SevenNet-l3i5 (machine-learned potential) predicts that KRb2TeF in P4/mmm has a mean atomic volume of 33.4 Å^3/atom.
PBEsol gives MgAuCsTe2 in Cmme, no. 67 a mean atomic volume of 34.4 Å^3/atom.